Simulation summary

At the DFT-r2SCAN level, FeRu4Ga3 (P4/mmm) shows a magnetic moment per atom of 0.00 μ_B/atom. At the r2SCAN+U level, Na2Ni(SeO4)2·2H2O (P-1) shows a magnetic moment per atom of 0.00 μ_B/atom. According to r2SCAN+U, Ba3TiMo2O9 (C2) has a magnetic moment per atom of 0.00 μ_B/atom. At the r2SCAN+U level, CuMn(PO4)2 (P21/m) shows a magnetic moment per atom of 0.33 μ_B/atom.